When InGa3 (space group P4mm) is calculated with DFT (r2SCAN) (remark: doubtful: this method may have relaxed the cell to another structure than the given one), the density of states N(E) averaged over approximately E_F ± 0.4 eV is 0.398 states/eV per atom.